Calculated properties

crystal, space group, case, method, result
Ga3Os, P4_2/mnm, "substitutional Ge on the Ga site, site 8j at 0.35 0.35 0.27, in the growth that favours it most", r2SCAN with HSE06 band edges, formation energy with Fermi level at valence band top (charge +1) -0.52 eV; formation energy with Fermi level at valence band top (charge 0) 0.62 eV
Y3Ni2Ge3, Cmcm, "(100) surface, ending in Y3Ni2Ge3 over Y3Ni2Ge3", r2SCAN, tensile surface stress averaged over directions 1.5 N/m
Cu7Al, Fm-3m, "neutral Al vacancy, Al-rich", r2SCAN, formation energy 1.98 eV
Hf2ON2, I4/mmm, substitutional C on the N site, HSE06, transition level above valence band (+1/0) 0.42 eV; transition level below conduction band (+1/0) 2.61 eV; transition level above valence band (0/-1) 1.06 eV; transition level below conduction band (0/-1) 1.96 eV
ordered Mg0.5Zn0.5Se0.5S0.5, P3m1, "substitutional Al on the Mg site, in the growth that favours it most", r2SCAN with HSE06 band edges, formation energy with Fermi level at valence band top (charge +1) -2.30 eV; formation energy with Fermi level at valence band top (charge 0) 0.52 eV
Al2ErGe2, P-3m1, "(0001) surface plane, top layer Al, then Ge", r2SCAN, work function 4.09 eV
stannite CdCu2SiTe4, -, Te vacancy defect, DD-RSH-CAM, transition level above valence band (+1/0) 0.16 eV; transition level below conduction band (+1/0) 1.35 eV; transition level above valence band (0/-1) 1.16 eV; transition level below conduction band (0/-1) 0.34 eV; transition level above valence band (-1/-2) 1.22 eV; transition level below conduction band (-1/-2) 0.29 eV
GaCuO2, Pna2_1, "(100) surface plane, top layer O, then Ga, O and Cu", r2SCAN, filled surface states above valence top 0.21 eV; empty surface states below conduction bottom 0.18 eV; tensile surface stress averaged over directions 0.7 N/m